Calculated properties

binary-encounter-Bethe (BEB) theory on G0W0 levels//ωB97X-D3(BJ) run on gaseous SbO(OH)2, name: dihydroxooxoantimony (remark: not checked against measurements) finished: total EI cross section (100 eV) = 9.35 Å², total EI cross section (200 eV) = 7.78 Å², total EI cross section (500 eV) = 4.75 Å², total EI cross section (1000 eV) = 2.92 Å²
rev-vdW-DF2//r2SCAN+rVV10 run on AsH3 on the aminated (001) surface of monoclinic HfO2, carrying 3.8 bridging NH2 and 3.8 bridging OH groups per nm², adsorbed as the whole molecule, 0.95 per square nanometre (remark: not checked against measurements; the surface is metastable, as it has a lower form) finished: adsorption energy E_ads (negative = exothermic) = -0.34 eV
r2SCAN+rVV10 run on hydroxylated m-ZrO2(001) surface at a bridging OH coverage of 7.5 nm⁻², band of the skeletal bend at Zr bonded to six O (mixed with the skeletal bend at Zr bonded to seven O; symmetric Hf-O stretch of O bonded to Hf and two Zr; one mode per cell) at the reacting site after the step O-H* + HfCl4 → O-HfCl3* + HCl, slab model with a cell area of 1.1 nm² (remark: such values missed their lab check in r2SCAN+rVV10; the product may have lower forms) finished: harmonic vibrational wavenumber ν̃ = 619 cm^-1, harmonic frequency with H replaced by D = 632 cm^-1
HSE06 run on beta-Ga2O3 (C2/m), Li on Ga's site next to N on O's site, charge +1, spin 1, on the Ga site with 4 O at a mean 1.84 Å and the O site with 3 Ga at a mean 1.91 Å, about C1 symmetry, nucleus: Li with 3 O at 1.76 to 1.92 Å and 1 N at 2.36 Å, part of the defect, 2.36 Å from the atom with the most spin finished: isotropic hyperfine constant a(⁷Li) = 1.40 MHz, dipolar HFCC A_dip of ⁷Li (A∥ = A_iso + 2A_dip) = 2.02 MHz, e²qQ/h for ⁷Li = 0.42 MHz, EFG asymmetry (Vxx − Vyy)/Vzz = 0.48, Voronoi spin population of the atom = 0.009 electrons